First-principles data

We ran HSE06+SOC on CB electrons in Ba2PbUO6 [Fm-3m] (remark: The electrons are so heavy that they may hop rather than move in bands, which the calculation assumes) and found that its thermopower at room temperature for a doping level of 1e+18 cm⁻³ is -831 uV/K, its thermopower at room temperature for a doping level of 1e+19 cm⁻³ is -634 uV/K, its thermopower at room temperature for a doping level of 1e+20 cm⁻³ is -436 uV/K and its thermopower at room temperature for a doping level of 1e+21 cm⁻³ is -237 uV/K. When electrons in Bi3O5 [P-1] is calculated with r2SCAN+SOC, the thermopower at room temperature for a doping level of 1e+18 cm⁻³ is -649 uV/K, the thermopower at room temperature for a doping level of 1e+19 cm⁻³ is -452 uV/K, the thermopower at room temperature for a doping level of 1e+20 cm⁻³ is -260 uV/K and the thermopower at room temperature for a doping level of 1e+21 cm⁻³ is -96 uV/K. We ran HSE06+SOC on positive charge carriers (holes) in ordered SrTe0.8S0.2 [I4/mmm] and found that its thermopower at room temperature for a doping level of 1e+18 cm⁻³ is 408 uV/K, its thermopower at room temperature for a doping level of 1e+19 cm⁻³ is 217 uV/K, its thermopower at room temperature for a doping level of 1e+20 cm⁻³ is 76 uV/K and its thermopower at room temperature for a doping level of 1e+21 cm⁻³ is 27 uV/K. We ran r2SCAN+SOC on positive charge carriers (holes) in isokite (CaMg(PO4)F) (remark: The holes are so heavy that they may hop rather than move in bands, which the calculation assumes) and found that its thermopower at room temperature for a doping level of 1e+18 cm⁻³ is 813 uV/K, its thermopower at room temperature for a doping level of 1e+19 cm⁻³ is 615 uV/K, its thermopower at room temperature for a doping level of 1e+20 cm⁻³ is 417 uV/K and its thermopower at room temperature for a doping level of 1e+21 cm⁻³ is 221 uV/K.